Simulation summary

When 3R-MoS₂ (+2.25% biaxial strain in the (0001) plane) is calculated with GFN1-xTB (tight binding) (remark: doubtful: it relaxed to a cell whose proportions differ from the given one's by over 8%), the lowest optical-branch frequency at the BZ center (negative for an imaginary mode) is 229.2 1/cm.

We ran PBEsol on ZrTi3Si4 [Pm] (+3% biaxial strain in the (100) plane) and found that its lattice constant a is 8.189 Å, its cell length b is 3.773 Å, its cell length c is 8.564 Å, its ρ_calc is 4.525 g/cm³, its average nearest-neighbor distance is 2.532 Å and its minimum first-shell distance around Si is 2.427 Å.

When Sn₆C₅Ge [P3m1, trigonal] is calculated with rev-vdW-DF2, the formation enthalpy is 0.76 eV per atom.

We ran PBE on Ti₃CN₂ [P-3m1, trigonal] (+1.6% biaxial strain in the (0001) plane) and found that its cell volume per atom is 10.0 A^3/atom.